DFT results

| Formula | Case | Method | Remark | Second-order elastic constant C44 [GPa] | Second-order elastic constant C55 [GPa] | Second-order elastic constant C66 [GPa] |
|---|---|---|---|---|---|---|
| ZrO<sub>2</sub>:(Y,Cl) in the polar Pca2₁ phase, 3.12% cation-site Y and 1.56% anion-site Cl | stress-free, one Zr<sub>31</sub>YO<sub>63</sub>Cl SQS, monodomain, 1 = long axis, 3 = polarization direction with fluorite as the nonpolar reference | PBEsol | not checked against measurements | 79 | 81 | 115 |
| o-HfO<sub>2</sub> (Pca2_1) anion-doped with Se on 1.56% of the anion sublattice | stress-free Hf<sub>32</sub>O<sub>63</sub>Se cell, monodomain, 1 = long axis, 3 = polarization direction with fluorite as the nonpolar reference | PBEsol | not checked against measurements | 85 | 89 | 127 |
| Mg-doped polar orthorhombic (Pca2_1) Hf<sub>0.5</sub>Zr<sub>0.5</sub>O<sub>2</sub> with Mg on 3.12% of cation sites, compensating vacancies on 1.56% and uncompensated vacancies on 1.56% of the O sites | stress-free, one Zr<sub>16</sub>Hf<sub>15</sub>MgO<sub>62</sub> SQS, monodomain, 1 = long axis, 3 = polarization direction with fluorite as the nonpolar reference | HSE06 | not checked against measurements | 80 | 72 | 115 |
| polar orthorhombic (Pca21) ZrO<sub>2</sub> with Sn on 6.25% of the cation sites | ε<sub>biax</sub> = +2%, (001) film, one Zr<sub>30</sub>Sn<sub>2</sub>O<sub>64</sub> SQS, monodomain, axes: 1 long, 3 along P (P = 0 in fluorite) | r2SCAN+rVV10 | not checked against measurements | 81 | 60 | 95 |
| polar orthorhombic (Pca21) Hf0.5Zr0.5O2 with Sc on 6.25% of the cation sites and H on 3.12% of the anion sites | stress-free, one quasi-random Hf15Zr15Sc2O62H2 cell, single domain, axis 1 the long one and 3 along the polarization as counted from fluorite | LDA | not checked against measurements | 86 | 94 | 129 |
| polar orthorhombic (Pca21) ZrO2 with Ge on 3.12% of the cation sites and Ce on 3.12% of the cation sites | stress-free, one quasi-random Zr30GeCeO64 cell, single domain, axis 1 the long one and 3 along the polarization as counted from fluorite | LDA | not checked against measurements | 82 | 83 | 119 |
| La-doped polar orthorhombic Hf<sub>0.25</sub>Zr<sub>0.75</sub>O<sub>2</sub> (Pca2₁) with La on 6.25% of cation sites and charge-compensating vacancies on 1.56% of O sites | stress-free, one Zr<sub>23</sub>Hf<sub>7</sub>La<sub>2</sub>O<sub>63</sub> SQS, monodomain, 1 = long axis, 3 = polarization direction with fluorite as the nonpolar reference | r2SCAN | not checked against measurements | 82 | 72 | 105 |
| Gd-doped polar orthorhombic ZrO<sub>2</sub> (Pca2₁) with Gd on 12.5% of cation sites and charge-compensating vacancies on 3.12% of O sites | ε<sub>biax</sub> = +2%, (001) film, one Zr<sub>28</sub>Gd<sub>4</sub>O<sub>62</sub> SQS, monodomain, axes: 1 long, 3 along P (P = 0 in fluorite) | PBEsol | not checked against measurements; a more distorted form of the stress-free polar phase is lower | 66 | 52 | 79 |
| Nd-doped polar orthorhombic ZrO<sub>2</sub> (Pca2₁) with Nd on 6.25% of cation sites and charge-compensating vacancies on 1.56% of O sites | ε<sub>biax</sub> = -2%, (111) film, one Zr<sub>30</sub>Nd<sub>2</sub>O<sub>63</sub> SQS, monodomain, axes: 1 long, 3 along P (P = 0 in fluorite) | r2SCAN+rVV10 | not checked against measurements | 78 | 74 | 108 |
| Sr/Ta co-substituted Pca2₁ HfO<sub>2</sub> (Sr on 6.25% of cation sites, Ta on 12.5% of cation sites) | stress-free, one Hf<sub>26</sub>Ta<sub>4</sub>Sr<sub>2</sub>O<sub>64</sub> SQS, monodomain, 1 = long axis, 3 = polarization direction with fluorite as the nonpolar reference | r2SCAN+rVV10 | not checked against measurements | 88 | 81 | 120 |
| Ca-doped polar orthorhombic (Pca2_1) HfO<sub>2</sub> with Ca on 3.12% of cation sites, compensating vacancies on 1.56% and uncompensated vacancies on 3.12% of the O sites | stress-free, one Hf<sub>31</sub>CaO<sub>61</sub> SQS, monodomain, 1 = long axis, 3 = polarization direction with fluorite as the nonpolar reference | LDA | not checked against measurements | 88 | 90 | 127 |
| Ca-doped polar orthorhombic (Pca2_1) Hf<sub>0.5</sub>Zr<sub>0.5</sub>O<sub>2</sub> with Ca on 3.12% of cation sites, compensating vacancies on 1.56% and uncompensated vacancies on 1.56% of the O sites | stress-free, one Zr<sub>16</sub>Hf<sub>15</sub>CaO<sub>62</sub> SQS, monodomain, 1 = long axis, 3 = polarization direction with fluorite as the nonpolar reference | PBEsol | not checked against measurements | 78 | 78 | 113 |